Computed values

When orthorhombic In<sub>2</sub>AlP<sub>2</sub>Sb (Imm2, no. 44) is calculated with r2SCAN, the longest distance from Al to its first shell of neighbours is 2.634 Å.

We ran r2SCAN on monoclinic ordered Ga<sub>0.5</sub>Al<sub>0.5</sub>As (Cm, no. 8) (-1% biaxial strain in the (001) plane) and found that its longest distance from Al to its first shell of neighbours is 2.457 Å and its strain normal to the (001) plane is 0.718 %.

We ran PBE on Ga3AlAs4 (Amm2) (at 8 GPa) and found that its longest distance from Al to its first shell of neighbours is 2.403 Å and its change in volume is -9.448 %.

When monoclinic PtNi<sub>3</sub>Al<sub>4</sub> (Pm, no. 6) (+2% uniaxial strain along [010]) is calculated with PBEsol, the longest distance from Al to its first shell of neighbours is 2.952 Å and the mean transverse strain is -0.565 %.

When monoclinic CuIn<sub>2</sub>Al<sub>3</sub>O<sub>8</sub> (Cm, no. 8) (+0.8% biaxial strain in the (001) plane) is calculated with PBE, the longest distance from Al to its first shell of neighbours is 2.006 Å and the strain normal to the (001) plane is -0.843 %.

We ran PBEsol on monoclinic InAlO<sub>3</sub> (C2/m, no. 12) (+3% uniaxial strain along [001]) and found that its longest distance from Al to its first shell of neighbours is 1.816 Å and its mean transverse strain is -0.903 %.

When triclinic AlCu (P-1, no. 2) is calculated with r2SCAN, the longest distance from Al to its first shell of neighbours is 3.050 Å.

When AlB2N3 (Cmc21) (at 16 GPa) is calculated with r2SCAN, the longest distance from Al to its first shell of neighbours is 1.835 Å and the change in volume is -4.867 %.

When Y2Al3BN6 (Cm) (at 6 GPa) is calculated with PBE, the longest distance from Al to its first shell of neighbours is 1.997 Å and the change in volume is -4.671 %.

We ran PBEsol on InAlNSb (Cm) (+1% biaxial strain in the (010) plane) and found that its longest distance from Al to its first shell of neighbours is 1.908 Å and its strain normal to the (010) plane is -0.675 %.

We ran PBE+D3(BJ) on orthorhombic AlB<sub>3</sub>N<sub>4</sub> (Imm2, no. 44) (at 8 GPa) and found that its longest distance from Al to its first shell of neighbours is 1.683 Å and its change in volume is -13.90 %.

When alumotantite (AlTaO<sub>4</sub>) (-0.8% biaxial strain in the (010) plane) is calculated with PBEsol, the longest distance from Al to its first shell of neighbours is 1.921 Å and the strain normal to the (010) plane is 0.664 %.

When GaAl3P3As (Cm) (+1% biaxial strain in the (001) plane) is calculated with PBEsol, the longest distance from Al to its first shell of neighbours is 2.463 Å and the strain normal to the (001) plane is -0.814 %.

When orthorhombic Ru<sub>2</sub>CoNiAl<sub>4</sub> (Cmmm, no. 65) (-3% biaxial strain in the (001) plane) is calculated with r2SCAN, the longest distance from Al to its first shell of neighbours is 3.028 Å and the strain normal to the (001) plane is 2.820 %.

When monoclinic Pt<sub>2</sub>Al<sub>9</sub> (P2<sub>1</sub>/c, no. 14) (+0.75% biaxial strain in the (001) plane) is calculated with PBEsol, the longest distance from Al to its first shell of neighbours is 3.190 Å and the strain normal to the (001) plane is -0.587 %.

When HfZr2Ni3Al3 (Amm2) (+1.5% biaxial strain in the (001) plane) is calculated with PBEsol, the longest distance from Al to its first shell of neighbours is 3.020 Å and the strain normal to the (001) plane is -1.329 %.